First-principles data

Calculations on YbPd2 [Fd-3m] with DFT (r2SCAN) (remark: doubtful: two programs disagree under PBEsol) yield a density of states within about 0.2 eV of the Fermi level of 0.552 states/eV per atom.
With DFT (r2SCAN), we obtain for La2NiAl4Ge2 [I4/mmm] ((100) plane strained biaxially by +2.4%, remaining dimensions unchanged) a density of states within about 0.2 eV of the Fermi level of 0.508 states/eV per atom, an energy relative to the unstrained cell of 13.55 meV/atom and a mean in-plane stress, positive in tension of 4.368 GPa.
Calculations on NpRh2Si2 [I4/mmm] with DFT (LDA) yield a density of states within about 0.2 eV of the Fermi level of 2.049 states/eV per atom, a spin polarisation near the Fermi level of 73.87 % and a largest spin moment on one atom of 3.326 μB.
With DFT (PBEsol), we obtain for RuPt2Ni2Co5 [P4mm] a density of states within about 0.2 eV of the Fermi level of 1.666 states/eV per atom, a spin polarisation near the Fermi level of -57.78 % and a largest spin moment on one atom of 1.829 μB.
With DFT (LDA), we obtain for CrNb4 [I4/m] (with the lattice vectors of TaNb4) a density of states within about 0.2 eV of the Fermi level of 1.404 states/eV per atom.
With hybrid DFT (HSE06), we obtain for InGeP [Cm] a density of states within about 0.2 eV of the Fermi level of 0.275 states/eV per atom.
With vdW-DF3-opt1, we obtain for Ca2LiGa3Al4 [P-4m2] (with the lattice vectors of Ca2CuGa3Al4) a density of states within about 0.2 eV of the Fermi level of 0.232 states/eV per atom.
Calculations on Ti2BN [Cmcm] (+3% uniaxial strain along [010]) with DFT (r2SCAN) yield a density of states within about 0.2 eV of the Fermi level of 0.370 states/eV per atom, an energy relative to the unstrained cell of 8.305 meV/atom and a uniaxial stress, positive in tension of 8.599 GPa.
With DFT (r2SCAN), we obtain for α-Sr2VO4 [I4/mmm] (-0.75% (001) biaxial strain) a density of states within about 0.2 eV of the Fermi level of 0.246 states/eV per atom, a spin polarisation near the Fermi level of 95.92 %, a largest spin moment on one atom of 0.996 μB, an energy relative to the unstrained cell of 1.388 meV/atom and a mean in-plane stress, positive in tension of -2.296 GPa.
With hybrid DFT (HSE06), we obtain for HfPtSe2Te2 [P-3m1] a density of states within about 0.2 eV of the Fermi level of 0.123 states/eV per atom.
Calculations on AgSb [Cmcm] with DFT (LDA) yield a density of states within about 0.2 eV of the Fermi level of 0.445 states/eV per atom and a mean Fermi velocity of 9.614 10⁵ m/s.
Calculations on MgLa3Ru [Pm-3m] (on the lattice of MgLa3Fe) with DFT (PBEsol) yield a density of states within about 0.2 eV of the Fermi level of 0.990 states/eV per atom.
With MS2, we obtain for Ti3Pd5 [P4/mmm] (+2.4% axial strain in the [100] direction) a density of states within about 0.2 eV of the Fermi level of 0.638 states/eV per atom.
With AM05, we obtain for BaPdP [P63/mmc] a density of states within about 0.2 eV of the Fermi level of 0.629 states/eV per atom.
Calculations on ZrV2C [Cmcm] with DFT (LDA) yield a density of states within about 0.2 eV of the Fermi level of 0.775 states/eV per atom.
With TASK, we obtain for InGa2B2Sb5 [R3m] a density of states within about 0.2 eV of the Fermi level of 0.035 states/eV per atom.